Simulation summary

* RuF5* → RuF4* + F* on Ru(0001) precovered with 5.9 CH3/nm², 1.02 nm² surface supercell: optB88-vdW//rev-vdW-DF2 (remark: the same calculation in rev-vdW-DF2 missed its lab check on clean surfaces' barriers) forward activation barrier from the adsorbed reactant 0.64 eV, Ea,app (from the gas-phase reactant) -4.01 eV, change in transition-state energy from the clean surface, with both energies relative to the gas 0.22 eV
* reaction Rh(Me-amd)(CO)2* → Rh(Me-amd)(CO)* + CO* on Rh(111) precovered with 10.2 O per nm², 1.57 nm² cell, Me-amd: N,N'-dimethylacetamidinate: optB88-vdW//rev-vdW-DF2 (remark: the same calculation in rev-vdW-DF2 missed its lab check on clean surfaces' barriers) forward activation barrier from the adsorbed reactant 0.31 eV, Ea,app (from the gas-phase reactant) -1.64 eV, change in transition-state energy from the clean surface, with both energies relative to the gas 1.66 eV
* transfer of one hydrogen atom from CH3CH(CH3)OH* to the surface, leaving CH3C(CH3)OH*, on Ir(111) initially covered with 1.9 EtCp groups/nm², 1.61 nm² surface supercell: optB88-vdW//rev-vdW-DF2 (remark: the same calculation in rev-vdW-DF2 missed its lab check on clean surfaces' barriers) forward activation barrier from the adsorbed reactant 0.88 eV